We ran r2SCAN meta-GGA on Ba$_{2}$CuN$_{2}$ [I4/mmm] and found that its states at the Fermi level is 0.30 per eV per atom. We ran r2SCAN meta-GGA on MgFe$_{4}$Sn$_{6}$ [I$\bar{4}$2m] and found that its states at the Fermi level is 0.42 per eV per atom. When Sc3Ru2PdIn3 [P-62m] is calculated with r2SCAN meta-GGA, the states at the Fermi level is 0.84 per eV per atom. When La6Rh2IrN [R3] is calculated with r2SCAN meta-GGA, the states at the Fermi level is 0.37 per eV per atom.